1. CNNb2 (space group Imm2), neutral nitrogen antisite on the carbon site (N_C), 32-atom cell, from the pure elements: r2SCAN E_f -2.2 eV
2. Sn5C4Ge (space group Cm), neutral Sn vacancy (site 5 of 5), 30-atom cell, from the pure elements: r2SCAN (remark: doubtful: it includes the strain energy of another functional's geometry) E_f 5.0 eV
3. I2KTl (space group P4/mmm), neutral potassium antisite on the thallium site (K_Tl), 32-atom cell, from the pure elements: PBE E_f -1.6 eV
4. MoO12Re3 (space group Im-3m), neutral oxygen vacancy defect (Vac_O) (next to 2 Re), 32-atom cell, from the pure elements: LDA (remark: doubtful) E_f 4.5 eV
5. In4AlAsP4 (space group Cm), neutral Al-on-In antisite (site 3 of 4), 30-atom cell, from the pure elements: r2SCAN E_f -0.6 eV
6. Co3GeSi2Ti3 (space group P31m), neutral titanium antisite on the silicon site (Ti_Si), 27-atom cell, from the pure elements: PBE E_f 2.7 eV
7. ordered In0.5Ga0.5P0.5As0.5 (space group R3m), neutral arsenic vacancy defect (Vac_As), under +1.5% of biaxial strain in the (0001) plane (on the ordered crystal's own axes), 28-atom cell, from the pure elements: PBEsol (remark: doubtful: it includes the strain energy of another functional's geometry) E_f 1.7 eV
8. Ga4NP3 (space group P-4m2), neutral phosphorus vacancy defect (Vac_P) (site 1 of 2), 32-atom cell, from the pure elements: PBEsol (remark: doubtful: it includes the strain energy of another functional's geometry) E_f 2.8 eV
9. ordered MoS0.25Se0.25Te1.5, neutral tellurium vacancy defect (Vac_Te) (site 3 of 6) in a sheet, 24-atom cell, from the pure elements: PET-OMat-S (machine-learned potential) E_f 1.5 eV
10. Au3KRb2Sb2 (space group R-3m), neutral rubidium vacancy defect (Vac_Rb), 32-atom cell, from the pure elements: PBE+D3(BJ) (remark: doubtful: it includes the strain energy of another functional's geometry) E_f 2.6 eV
11. rutile GeO2, neutral germanium vacancy defect (Vac_Ge), 48-atom cell, O-rich: r2SCAN E_f 7.3 eV
12. N5Sc4Y (space group R-3m), neutral hydrogen interstitial (H_i), 30-atom cell, from the pure elements: SCAN (remark: doubtful: it includes the strain energy of another functional's geometry) E_f 1.0 eV
13. ordered Ga0.375Al0.625As (space group P3m1), neutral oxygen interstitial (O_i), 48-atom cell, from the pure elements: PBE E_f -1.5 eV
14. H4Mg3O5 (space group P-3m1), neutral hydrogen vacancy defect (Vac_H) (site 1 of 2), 48-atom cell, from the pure elements: rev-vdW-DF2 E_f 2.7 eV
15. ordered RuGe0.75Si0.25 (space group R3), neutral ruthenium vacancy defect (Vac_Ru) (next to 6 Ge, 6 Ru and 1 Si), 32-atom cell, from the pure elements: PBE (remark: doubtful: it includes the strain energy of another functional's geometry) E_f 0.4 eV
16. ordered Pt2Ge0.5Si0.5 (space group Cmmm), neutral silicon antisite on the germanium site (Si_Ge), 24-atom cell, from the pure elements: PBE E_f -1.0 eV
17. Cu2O (space group Pn-3m), neutral copper vacancy defect (Vac_Cu), 24-atom cell, O-rich: r2SCAN E_f -0.1 eV
18. HfN2V (space group P3m1), neutral nitrogen self-interstitial (N_i), under +2.4% of biaxial strain in the (0001) plane, 36-atom cell, from the pure elements: PET-OMAD-S (machine-learned potential) E_f 2.7 eV
19. ordered Cd0.5Zn0.5Se0.5Te0.5 (space group R3m), neutral cadmium vacancy defect (Vac_Cd), 28-atom cell, from the pure elements: PBEsol (remark: doubtful: it includes the strain energy of another functional's geometry) E_f 3.1 eV
20. Al3Co4Fe (space group Im-3m), neutral cobalt vacancy defect (Vac_Co), 32-atom cell, from the pure elements: PBE E_f 1.4 eV
21. Si2Th (space group I41/amd), neutral thorium vacancy defect (Vac_Th), 30-atom cell, Th-rich: PET-MAD-S 1.6 (machine-learned potential) E_f 3.8 eV
22. AgAl2Cu (space group Pmmm), neutral silver vacancy defect (Vac_Ag), 32-atom cell, from the pure elements: r2SCAN E_f 0.1 eV
23. AlC2Nb2Ti (space group P3m1), neutral niobium vacancy defect (Vac_Nb) (site 1 of 4), 48-atom cell, from the pure elements: PET-MAD-S 1.6 (machine-learned potential) E_f 3.8 eV
24. ordered InGa0.5Al0.5O3 (space group P-6m2), neutral indium self-interstitial (In_i), 30-atom cell, from the pure elements: optB88-vdW (remark: doubtful: it includes the strain energy of another functional's geometry) E_f 7.1 eV
25. δ-AuSn (space group P63/mmc), neutral tin vacancy defect (Vac_Sn), 32-atom cell, Au-rich: MACE-MPA-0 (machine-learned potential) E_f 0.7 eV
26. rock-salt ClLi, neutral lithium self-interstitial (Li_i), 54-atom cell, Li-rich: PBEsol (remark: doubtful: it includes the strain energy of another functional's geometry) E_f 2.8 eV
27. ordered In0.8Ga0.2As0.4Sb0.6 (space group Cm), neutral indium vacancy defect (Vac_In) (next to 1 As and 3 Sb), 30-atom cell, from the pure elements: PET-OMat-S (machine-learned potential) E_f 2.0 eV
28. InTe (space group P63/mmc), neutral O interstitial, 32-atom cell, Te-rich: PBE+D3(BJ) (remark: doubtful) E_f -0.8 eV
29. Rb3KH2F2 (space group I4/mmm), neutral H vacancy, 32-atom cell, from the pure elements: r2SCAN+D3(BJ)-ATM (remark: doubtful: it includes the strain energy of another functional's geometry) E_f 1.2 eV
30. Co2Ni2SiGe (space group Pm), neutral Co-on-Ge antisite (next to 6 Co and 4 Ni), 24-atom cell, from the pure elements: PBE E_f 1.3 eV
31. Mo2S6W, neutral molybdenum antisite on the tungsten site (Mo_W) in a sheet, 36-atom cell, from the pure elements: r2SCAN+D3(BJ) E_f -0.2 eV
32. LiS3Sb (space group R3c), neutral sulfur vacancy defect (Vac_S), 30-atom cell, from the pure elements: PET-MAD-S 1.6 (machine-learned potential) E_f -0.3 eV